Calculated properties

Q: What does r2SCAN+rVV10 give for the reaction NH3(g) + H* → NH2* + H2(g) (exchange with a surface group; the two bonds swap partners) at a surface C atom on H-covered 4H-SiC(000-1) (0.98 nm² cell)?
A: The R(N-C) in the transition-state geometry, new bond is 4.76 Å, the transition-state interatomic distance of the H–H bond made in the reaction is 0.76 Å, the d(N–H) at the TS (bond cleaved) is 2.16 Å, the d(C–H) at the TS (bond cleaved) is 2.34 Å and the lower limit of the transition-state imaginary frequency is 55 cm⁻¹.